Calculated properties

compound & space group & system & functional & remark & result \\
\hline
L12 FePd3 & - & Ru_{Pd} defect, sublattice concentration 1/24 & DFT (r2SCAN) & - & largest local spin magnetic moment μ_spin 3.471 μB \\
MgAg2SnTe4 & I-4, #82 & Pb_{Ag} defect (site 2 of 2), sublattice concentration 1/8 & DFT (PBEsol) & doubtful & substitution energy 0.29 eV \\